Calculated properties

Crystal & Space group & Case & Method & Remark & Result \\
\hline
rhombohedral In1 O6 Sc1 Zn3 & R3m & substitutional gold on the zinc site (Au_Zn) (site 3 of 3), 1 in every 9 substituted & SevenNet-l3i5 (machine-learned potential) & - & ΔE_sub 3.98 eV \\
tetragonal Ga2 Ni5 Sb1 & I4/mmm & neutral antisite gallium on the antimony sublattice (Ga_Sb), 32 atoms per supercell, pure elements as reference & PET-OMat-S (machine-learned potential) & - & ΔEf -0.55 eV \\
orthorhombic Ag2 Fe1 La5 & Pbam & - & r2SCAN & - & DOS within ~0.4 eV of EF 1.084 states/eV per atom \\
monoclinic Br6 Ca2 Hg1 & C2/m & two-dimensional crystal, 2L & r2SCAN+D3(BJ) & - & cleaving energy 0.19 J m⁻² \\
Cd2In2O5 & R3m & (11-20) surface, 7.1 Å film & PBEsol & - & computed band gap 0.64 eV \\
rhombohedral Ga2 I6 Sn1 & R3 & two-dimensional crystal, 1-layer & HISS & - & computed band gap 3.33 eV \\
orthorhombic platinum silicide & Pnma & substitutional gallium on the silicon site (Ga_Si), 6.25% Ga-doped & r2SCAN & - & lattice constant a 5.610 Å; length of lattice vector b 3.611 Å; unit-cell edge length c 5.973 Å; mean dopant–neighbour distance over the 8 closest atoms 2.659 Å; ΔV/V (per-atom volumes) 0.188 % \\
RbMnVBr6 & P312 & - & GAM & doubtful: it includes the strain energy of another functional's geometry & ΔHf -1.12 eV atom⁻¹ \\
hexagonal Sc6 Te2 Zn1(10-10) surface & P-62m & film 20.0 angstroms in thickness & BEEF-vdW & - & work function 3.63 eV \\
monoclinic Ge2 La6 Se3 Si1 & C2/m & neutral missing germanium atom (v_Ge), 36 atoms per supercell, pure elements as reference & PET-OMat-S (machine-learned potential) & - & ΔEf 1.61 eV \\
monoclinic Ge1 Li2 S4 Sn1 & Cm & substitutional antimony on the germanium site (Sb_Ge), 1 in every 4 substituted & r2SCAN & - & length of lattice vector b 9.312 Å; unit-cell edge length c 5.902 Å; mean dopant–neighbour distance over the 4 closest atoms 2.474 Å; ΔV/V (per-atom volumes) 2.763 % \\
orthorhombic In3 Te1 & Pnma & - & r2SCAN & doubtful & V/N 29.2 Å³/atom \\
Ir4Rh5Ni & P4/mmm & (110) surface, 7.6 Å film & r2SCAN & - & average nearest-neighbor distance 2.591 Å; film thickness t from the outermost nuclear positions 5.643 Å; minimum distance between any two atoms 2.475 Å \\
tetragonal B2 Co1 Cr2(101) surface & P4/mbm & film 5.2 angstroms in thickness & HISS & - & magnetic moment 1.40 Bohr magnetons per atom \\
rhombohedral In2 P2 Sr1(11-20) surface & R-3m & film 4.1 angstroms in thickness & WC & - & ionization energy 3.62 eV \\
Cu3N & Pm-3m & Mo substituting for Cu, 1 in 24 & LDA & - & ΔE_sub 2.27 eV \\